Task: estimate the RPBE-D3//r2SCAN+rVV10 result for SiF₂ adsorbed at the fluorinated (0001) face of α-Al₂O₃, 15.3 bridging F per square nanometre (0.73 intact molecules per nm²) (remark: not checked against measurements).
Answer: Ead (negative values indicate attraction to the surface) -0.22 eV

Task: estimate the rev-vdW-DF2//r2SCAN+rVV10 result for AlCl₃ on α-cristobalite SiO₂ (101) with 4.9 CH₃ groups bonded to Si per square nanometre (0.61 intact molecules per nm²) (remark: not checked against measurements; counts from the monomer, though the vapour can be largely dimers).
Answer: Ead (negative values indicate attraction to the surface) -0.63 eV

Q: What does optB88-vdW//rev-vdW-DF2 give for Br_ad on Mo(110) (remark: the same calculation in rev-vdW-DF2 missed its lab check)?
A: The adsorption energy, with more negative values meaning stronger binding is -4.02 eV and the formation energy relative to HBr(g) and H₂(g) is -2.39 eV.

Q: What does HSE06-D3//r2SCAN+rVV10 give for Hf(NEtMe)4 adsorbed on bare InP(110) (0.68 intact molecules per nm²) (remark: the same calculation in r2SCAN+rVV10 missed its lab check)?
A: The Ead (negative values indicate attraction to the surface) is -2.41 eV.

Q: What does r2SCAN+rVV10 give for C₂H₆ on m-HfO₂(-111) bearing 2.3 singly coordinated OH, 2.3 bridging OH and 2.3 molecular H₂O per nm² (0.76 intact molecules per nm²) (remark: not checked against measurements)?
A: The Ead (negative values indicate attraction to the surface) is -0.39 eV.

Task: estimate the HSE06-D3//r2SCAN+rVV10 result for CH₄ adsorbed on H-terminated Si(110), with one H on each top Si atom (0.80 intact molecules per nm²) (remark: not checked against measurements).
Answer: Ead (negative values indicate attraction to the surface) -0.12 eV

Q: What does RPBE-D3//r2SCAN+rVV10 give for AlMe2Cl on the clean, unpassivated Cu₂O(111) surface (0.81 intact molecules per nm²) (remark: not checked against measurements; counts from the monomer, though the vapour can be largely dimers; the surface is metastable, as it has a lower form; at best metastable, as a reacted form is lower in r2SCAN+rVV10)?
A: The Ead (negative values indicate attraction to the surface) is -2.50 eV.

Task: estimate the r2SCAN+rVV10 result for hydroxylated anatase TiO₂(001) (4.7 terminal OH per nm²) with adsorbed SiH₃ (0.78 intact molecules per nm²) (remark: not checked against measurements; a self-trapped state could be lower; the gap nearly closes, so it's sensitive to the cell and method; the real surface's reconstruction is left out; a bond of the surface opens).
Answer: Ead (negative values indicate attraction to the surface) -2.61 eV